Computed values

Calculations on Ba2ZnO3 [C2/c, #15] with HSE06 yield a formation energy per atom of -2.28 eV/atom.